{"compound": "+0.3%-strained GaAs with one Al atom knocked off its site", "method": "PBEsol Born-Oppenheimer dynamics with relativistic knock-on kinematics", "minimum electron energy for atomic displacement [keV]": 86.9}
{"compound": "−1%-strained Si with one Tl atom knocked off its site", "method": "VASP (LDA)", "minimum electron energy for atomic displacement [keV]": 761, "Frenkel defect energy [eV]": 6.02, "recombination barrier [eV]": 1.12, "relaxation volume of the pair [Å³]": -13.9}
{"compound": "+1%-strained GaP with one Hg atom knocked off its site", "method": "VASP (LDA)", "minimum electron energy for atomic displacement [keV]": 574, "Frenkel defect energy [eV]": 4.98, "recombination barrier [eV]": 0.0536, "relaxation volume of the pair [Å³]": -2.14}
{"compound": "−1.7%-strained GaAs with one Tl atom knocked off its site", "method": "PBEsol Born-Oppenheimer dynamics with relativistic knock-on kinematics", "minimum electron energy for atomic displacement [keV]": 528}